DFT results

When Bi₂FeNiO₆ (R3, no. 146) (+2.25% strain along [0001], no Poisson relaxation) is calculated with PBEsol, the net spin moment is 0.4 μB per atom.
When NaMnRhF6 (P42nm) is calculated with PBE+U, the net spin moment is 0.0 μB per atom.
When VNbO₄ (Cmmm, no. 65) ((100) biaxial strain, ε = -1%) is calculated with AM05, the net spin moment is 0.3 μB per atom.
When WReTe₄ (P6̄m2, no. 187) is calculated with LDA, the net spin moment is 0.0 μB per atom.